Ba4Mg2B3C9O15N9 in R3 / HSE / calculated least direct gap 5.84 eV / calculated band gap with spin-orbit coupling 5.82 eV / density 3.78 g/cm³ / energy above competing phases 26 meV/atom
BaBe2Si2O7 in Pmn21 / HSE / calculated band gap 7.64 eV